First-principles data

## GeO<sub>4</sub>Si(100) [Cmmm, no. 65], 12.1 Å thick layer
HSE06@PBE results
calculated band gap: 4.87 eV

## CNa<sub>4</sub>O<sub>6</sub>Zr(100) [C2, no. 5], 4.7 Å thick layer
PBE0@PBE results
calculated band gap: 4.64 eV

## CdO<sub>3</sub>Zn<sub>2</sub>(010) [Imm2, no. 44], 20.0 Å thick layer
HSE06@PBE results
calculated band gap: 1.72 eV

## AlGaB2N2As2 [Pmm2]
DFT-LDA results
calculated band gap: 0.00 eV

## moganite (SiO2) [C2/c], (001) surface, 10.3 Å film
DFT (PBEsol) results
calculated band gap: 1.93 eV
experiment: bulk SiO2 (phase not stated): band gap = 9.0 eV (indirect)

## BiO<sub>6</sub>SbSr(11-20) [P312, no. 149], 10.9 Å thick layer
HSE06@PBE results
calculated band gap: 2.77 eV

## AlAs<sub>3</sub>GaIn, (11-20)-oriented slab, approximately 8 Å thick, indexed in the unit cell of the ordered structure
r2SCAN+D4 results
calculated band gap: 1.36 eV

## GeO<sub>4</sub>Zr [Cmmm, no. 65]
HSE06@PBE results
calculated band gap: 3.21 eV